Compound  Symmetry  System  Theory  Result  lab value
orthorhombic Al₃Ir₃WSi₂  Cmmm  -  r2SCAN meta-GGA  density 12.25 g/cm³; energy above competing phases 106 meV/atom; cohesive energy 6.18 eV/atom; states at Fermi level 0.21 per eV per atom  -
hexagonal Tl₃Sb  P6₃/m  NSP calculation  r2SCAN+rVV10  density 9.93 g/cm³; cohesive energy 2.50 eV/atom; states at Fermi level 0.12 per eV per atom  -
orthorhombic VCuKRbSe₄  F222  -  r2SCAN meta-GGA  density 4.00 g/cm³; energy above competing phases 2 meV/atom; cohesive energy 3.60 eV/atom  -
triclinic Mg₁₀Bi₃YO₁₆  P1  -  r2SCAN meta-GGA  density 5.60 g/cm³; energy above competing phases 71 meV/atom; cohesive energy 5.01 eV/atom  -
hexagonal AlZn₃  P6₃/mmc  -  r2SCAN+rVV10  density 6.23 g/cm³; energy above competing phases 71 meV/atom; cohesive energy 2.13 eV/atom; states at Fermi level 0.29 per eV per atom  -
monoclinic Bi₂Sb₃As₃O₁₂  Pc  -  r2SCAN meta-GGA  density 5.92 g/cm³; energy above competing phases 15 meV/atom; cohesive energy 4.09 eV/atom  -
Pt2Sc2O7  Imma  -  r2SCAN meta-GGA  density 8.18 g/cm³; energy above competing phases 92 meV/atom; cohesive energy 5.63 eV/atom  -
trigonal Ag₃₃Rb₄Cl₂  P3̄  -  r2SCAN+rVV10  density 7.47 g/cm³; energy above competing phases 36 meV/atom; cohesive energy 3.03 eV/atom; states at Fermi level 0.24 per eV per atom  -
cubic BiPbPd  F4̄3m  -  r2SCAN meta-GGA  density 11.13 g/cm³; energy above competing phases 26 meV/atom; cohesive energy 3.26 eV/atom; states at Fermi level 0.70 per eV per atom  -
hexagonal Pt₂Si  -  -  r2SCAN meta-GGA  density 15.90 g/cm³; cohesive energy 5.99 eV/atom; states at Fermi level 0.182 per eV per atom  density = 16.271 g/cm³ (β, Fe2P type, X-ray density)
PbSnTe2  P4/m  -  r2SCAN+rVV10  density 6.69 g/cm³; energy above competing phases 126 meV/atom; cohesive energy 3.15 eV/atom  -
Mn2Cu2Sn3  Pnma  -  r2SCAN meta-GGA  density 7.76 g/cm³; energy above competing phases 84 meV/atom; cohesive energy 3.42 eV/atom; states at Fermi level 0.44 per eV per atom  -